{"formula": "Li2ZrO3", "sg": "Cmmm", "case": "(010) surface, 19.0 Å film", "xc": "MVS", "VBM depth below vacuum [eV]": 6.37}
{"formula": "(110)-oriented tetragonal GaRu₂W surface", "sg": "No. 123", "case": "6.3 Å thick", "xc": "DFT-PBEsol", "vacuum work function [eV]": 4.87}
{"formula": "rhombohedral Ag₈Al₁₅Cu₄In", "sg": "No. 160", "xc": "SOGGA11", "density of electronic states g(E) within roughly 0.4 eV on either side of the Fermi level [states/eV per atom]": 0.346}
{"formula": "(100)-oriented tetragonal CaNRhSi surface", "sg": "No. 129", "case": "3.9 Å thick", "xc": "DFT-HSE06", "VBM depth below vacuum [eV]": 3.56}
{"formula": "(100)-oriented tetragonal ordered In₀.₂Al₀.₈P surface", "sg": "No. 82", "case": "8.8 Å thick", "xc": "rMS-RPBEl", "VBM depth below vacuum [eV]": 5.58}
{"formula": "(100)-oriented orthorhombic Zn₃Zr₂ surface", "sg": "No. 43", "case": "6.9 Å thick", "xc": "DFT-r2SCAN", "density of electronic states g(E) within roughly 0.2 eV on either side of the Fermi level [states/eV per atom]": 1.018}
{"formula": "Mg13Mn", "sg": "C2/m", "case": "(110) surface, 14.2 Å film", "xc": "DFT-PBEsol", "remark": "not the ground state", "density of electronic states g(E) within roughly 0.2 eV on either side of the Fermi level [states/eV per atom]": 0.553, "highest spin moment of any atom [μB]": 3.205}
{"formula": "(110)-oriented tetragonal MgRh₂W surface", "sg": "No. 123", "case": "10.1 Å thick", "xc": "DFT-r2SCAN", "vacuum work function [eV]": 4.45}